Computed values

Within ωB97X-D3(BJ), gaseous TeCl4 (name: tellurium tetrachloride) is found to have a shortest central atom–ligand distance d(Te–Cl) of 2.278 Å, a longest Te(center)–Cl(ligand) distance of 2.412 Å, a minimum Cl-Te-Cl angle of 88 degrees and a largest Cl–Te–Cl bond angle of 175 degrees.